Simulation summary

clean NiSi(010) slab (Miller indices referred to the Pnma cell with b shortest), intact adsorbed H2Se, coverage = 0.89/nm2
functional: r2SCAN on r2SCAN+rVV10 geometries
remark: the thin slab distorts; the surface is metastable, as it has a lower form; at best metastable, as a reacted form is lower
work function with the adsorbate present: 4.32 eV